Calculated properties

According to r2SCAN+rVV10, CdZn(CN<sub>2</sub>)<sub>2</sub> (I2<sub>1</sub>2<sub>1</sub>2<sub>1</sub>, #24) has a net magnetic moment of 0.0 μB/atom.

At the r2SCAN+rVV10 level, LiMgAgSi (F-43m, #216) shows a net magnetic moment of 0.0 μB/atom.